Computed values

Ca₂Mn₇F₁₈ in P1̄ was studied in PBE+U, where its unit-cell edge length a equals 7.025 Å, its cell parameter along the b axis equals 7.309 Å and its lattice parameter c equals 8.072 Å.
LuIn₃ in Pm3̄m was studied in PBEsol (remark: without LO-TO splitting), where its highest phonon wavenumber at q = 0 (without LO–TO splitting) equals 144 cm⁻¹.
Within HSE03, Al2TeSe in R3m is found to have a calculated minimum direct band gap of 1.859 eV.
MnFe₂Pd₃Ni₆ in Pmm2 (+2.4% biaxial strain in the (001) plane, other dimensions held) was studied in PBEsol, where its average nearest-neighbor distance ⟨dNN⟩ equals 2.574 Å, its shortest Mn–neighbor distance in the first coordination shell equals 2.615 Å and its maximum distance from Mn to its first-shell neighbors equals 2.642 Å.